First-principles data

Calculations on in-plane Cl diffusion at the Ir(111)/TiN(111) coincidence interface (N-terminated TiN) (16:13 surface unit cells, twist angle 13.9°, in-plane strain in TiN of 0.8% and 0.8%) with RPBE (remark: the same calculation in r2SCAN missed its lab check; an idealized interface) yield an energy of substitutional Cl above the most favourable Cl configuration there of 0.00 eV, a relative stability of the Cl_Ir–V_Ir pair (energy above the most stable Cl state there) of 0.68 eV and an energy penalty for Cl as an interstitial or interstitialcy relative to its most stable state there of 1.00 eV. With DFT-r2SCAN, we obtain for Cl diffusion along the (10-12)[1-210] symmetric tilt grain boundary in hcp Ru (remark: this method missed its lab check) an energy of substitutional Cl above the most favourable Cl configuration there of 0.00 eV, a relative stability of the Cl_Ru–V_Ru pair (energy above the most stable Cl state there) of 0.56 eV and an energy penalty for Cl as an interstitial or interstitialcy relative to its most stable state there of 1.01 eV.